Simulation summary

crystal & space group & system & theory & remark & initial-state contribution to the Y 3d XPS binding-energy shift from the pristine crystal, averaged over 6 atoms 3.5 Å from the defect centre [eV] & initial-state contribution to the Y 3d XPS binding-energy shift from the pristine crystal, averaged over 3 atoms 4.0 Å from the defect centre [eV] \\
\hline
cubic Y2O3 & Ia-3 & Ca on Y's site, charge -1, on the Y site with 6 O at 2.28 Å & DFT-r2SCAN & such values missed their lab check, which had only other elements & -0.36 & -0.28 \\